formula  space group  case  functional  result
Sr3Ta2TiO9  P-3m1  nitrogen on the oxygen site (next to 2 Ta), 11.1% N substitution  DFT (LDA)  average DOS within approximately ±0.4 eV of the Fermi level 0.167 states/eV per atom
(100) IrO2 surface  P4_2/mnm  film thickness 4.5 Å  DFT-PBEsol  work function φ 6.06 eV